First-principles data

[HSE06-D3//r2SCAN+rVV10] SiH3(OH) adsorbed on α-cristobalite SiO2(101) with 4.9 × 10¹⁴ single silanols per cm², molecularly adsorbed at 0.61 per nm² (remark: the same calculation in r2SCAN+rVV10 missed its lab check): E_ad (negative values indicate attraction to the surface) = -0.76 eV